- Ge-centred dangling bond with Si₂Ge back-bonds near the SiO$_{2}$/Si$_{0.5}$Ge$_{0.5}$(001) interface with Si$_{0.5}$Ge$_{0.5}$ at its own relaxed lattice constant, 0.5 Å into the Si0.5Ge0.5 from interface 2, total charge +1, reaction: Ge-H + H on an anion → bare Ge + H2: HISS (remark: one path at one site in one model; the same calculation in HSE06 missed its lab check) forward barrier 0.52 eV, reverse barrier 0.19 eV, reaction energy (final less initial state) 0.33 eV
- clean c-TaN(100) with a distorted structure, O atom (bonded to N, and to Ta of the surface) of intact adsorbed NO, coverage 0.65 × 10¹⁴ cm⁻²: RPBE ΔSCF on r2SCAN+rVV10 geometries (remark: its lab check passed, but had no case like this; the thin slab distorts; the surface is metastable, as it has a lower form; the slab is probably too thin, so it may be 0.4 eV off; a bond of the surface opens) core-level O 1s binding energy (from the Fermi level, calibrated to one measured line) 531.86 eV
- O interstitial near the interfaces of a HfO$_{2}$/SiO$_{2}$/Si(001) gate stack, 0.1 Å into the amorphous SiO2 from interface 2, the first interface of SiO2 with HfO2, bonded to 1 Hf + 1 O + 1 Si at charge 0, bonded to 1 Hf + 1 Si at charge -2: TASK (remark: one site in one model; shallow levels aren't counted; the defect moves or rebonds away from this site; its depth differs with its charge) stable charge across the gap of Si -2 e
- adsorbed SiH$_{4}$ on tetragonal WSi$_{2}$(112) (Si termination, Si precoverage 14.5 nm⁻²), slab cell with a surface area of 1.24 nm²: r2SCAN+rVV10//rev-vdW-DF2 (remark: the same calculation in rev-vdW-DF2 missed its lab check on clean surfaces; the surface itself rearranges; the layer rearranges into a lower form than its reference; an adsorbed state may be short-lived; the search may have missed a lower arrangement of the layer) adsorption energy (negative if bound) -0.48 eV, change in adsorption energy from the clean surface (positive if weaker) -0.25 eV
- amorphous In-Ga-O with In:Ga = 1:2, O atom (bonded to 1 In and 2 Ga; 3.08 Å from the defect) at an O vacancy holding one H (charge +1; as H on metal; the missing O was bonded to 2 Ga; nearest metals Ga at 1.8 Å, Ga at 2.0 Å, Ga at 2.7 Å, In at 3.3 Å and In at 3.6 Å): DFT-r2SCAN (remark: not checked against measurements; a learned potential made the glass; without the cell's charged background, about 0.2 eV higher per unit of positive charge; with the core hole its sign may differ) initial-state O 1s binding-energy shift (relative to its element's mean in the defect-free film) 0.35 eV, initial-state O 1s binding-energy shift (relative to the same atom without the defect) 0.33 eV
- amorphous In-Ga-Zn-O (In:Ga:Zn = 1:4:1), O atom (bonded to 1 In, 1 Ga and 1 Zn; 3.03 Å from the defect) at an O vacancy (charge +2; the missing O was bonded to 3 Ga; nearest metals Ga at 1.7 Å, Ga at 2.3 Å, Ga at 2.3 Å, Ga at 3.4 Å and Ga at 3.6 Å): HSE06 on r2SCAN geometries (remark: such values missed their lab check; a learned potential made the glass) quadrupole coupling C_Q of ¹⁷O 5.12 MHz
- zircon (ZrSiO$_{4}$), Si-site Ir: DFT-r2SCAN Bader charge of the Ir atom (defect charge -5) -0.12 e
- acidic Hf–N hydrolysis of Hf(OH)$_{3}$-NHHf(OH)$_{3}$ (oxidized Hf nitride surface cluster) with H$_{3}$O⁺(aq), reactants plus 3 explicit H2O, etchant conc. 1 M, hydrolysis route: ωB97M-V/C-PCM//B3LYP-D4 (remark: this method missed its lab check; the vibrations don't confirm a saddle; the metal has fewer neighbors than in many solids, so may react far more easily than its film; the metal may hold too few waters; ωB97M-V's barriers on metals are below measured ones; forms with a further bridge, which can be much lower, were left out) Gibbs energy barrier at 25 °C (largest rise from the reactants or any minimum reached first) 69.2 kJ/mol, log10 of the Eyring rate per bond in s⁻¹ (25 °C, 1 mol/L of etchant) 0.7
- PbZrO3 (space group Pbam), Re on Pb's site, on the 4h site with 8 O neighbours at a mean 2.73 Å: DFT-HSE06 distance from the Re atom to its nearest neighbour, O (charge -3) 2.12 Å, displacement of the Re atom from the lattice site (charge -3) 1.50 Å
- amorphous Ga-Zn oxide (Ga:Zn = 1:2), H atom (of a hydroxyl; nearest O at 0.993 and 1.67 Å; its O has Ga at 1.88 Å (which has 4 O), Zn at 1.96 Å (4 O)) at interstitial H (charge +1; as a hydroxyl; nearest metals Zn at 2.4 Å, Ga at 2.4 Å, Zn at 2.5 Å, Zn at 2.7 Å and Ga at 2.9 Å): LAK on r2SCAN geometries (remark: such values missed their lab check, which had only other elements; a learned potential made the glass) quadrupole coupling C_Q of ²H 0.205 MHz, field-gradient asymmetry η 0.12
- 4H-SiC (space group P63mc), C on Si's site next to P on Si's site, on the quasi-cubic site of Si and the quasi-cubic site of Si, net spin 1 μB at charge 0 and 0 μB at charge -1: HISS (remark: one charge is never the lowest (negative U); such barriers missed their lab check, and real ones can be far lower) classical capture barrier from the configuration-coordinate curves (electron capture at charge 0) 0.06 eV, Marcus capture barrier (electron capture at charge 0) 0.07 eV, Marcus capture barrier (hole capture at charge -1) 2.10 eV
- O monovacancy near the interface of ZnO(11$\bar{2}$0) capped with amorphous Al$_{2}$O$_{3}$, 1.7 Å deep in the a-Al$_{2}$O$_{3}$ layer measured from interface 1, bonded to 3 Al: DFT-HSE06 (remark: one site in one model; one charge is only metastable; a nearby site is lower; a lower state of another sort isn't counted; a lower structure may be missing; this method missed its lab check) transition level above valence band of amorphous Al2O3 (+2/0) 3.05 eV, transition level below conduction band of amorphous Al2O3 (+2/0) 2.39 eV
- aqueous conversion of [MoO(NO3)(OH)2(H2O)2] (distorted octahedral, doublet, ligand bound by 1 O) to [MoO(NO3)(OH)2(H2O)] (octahedral, doublet, ligand bound by 2 O), balanced by liquid water; ligand, in any protonation state: nitrate: ωB97M-V/SMD//B3LYP-D4 with no outer waters (remark: not checked against measurements) standard Gibbs energy change at 25 °C -2.6 kJ/mol
- glassy GeS$_{2}$, reaction S-S + HBr → S-Br + H-S of one molecule with one S-S bond, at one 2.06 Å bond picked as typical, with the attacked S bonded to 1 S and 1 Ge, and the leaving S to 1 S and 1 Ge at an angle of 94° to the bond, at the transition state: r2SCAN+rVV10 (remark: a learned potential made the glass) imaginary wavenumber with the rest of the glass held still 41 cm-1, distance from the attacked S to the leaving S 2.13 Å, distance from the attacked S to the molecule's Br 2.69 Å, distance from the molecule's Br to the transferred H 3.74 Å, distance from the leaving S to the transferred H 1.36 Å
- unpassivated germanium (100) in the p(2×2) tilted-dimer structure, Si atom (bonded to H and 3 C) of intact adsorbed SiHMe3, coverage 0.78 × 10¹⁴ cm⁻²: r2SCAN ΔSCF on r2SCAN+rVV10 geometries (remark: not checked against measurements) core-level Si 2p3/2 binding-energy shift (relative to Si bonded to H and 3 C in gaseous SiHMe3) -0.38 eV, initial-state part of the Si 2p3/2 shift (relative to Si bonded to H and 3 C in gaseous SiHMe3) 1.70 eV, final-state (screening) part of the Si 2p3/2 shift (relative to Si bonded to H and 3 C in gaseous SiHMe3) -2.08 eV
- Re (space group P63/mmc): RPBE on rescaled r2SCAN geometries (remark: not checked against measurements) bulk ballistic conductance per area at 300 K (along [1-210]) 1.10 ×10¹⁵ S/m²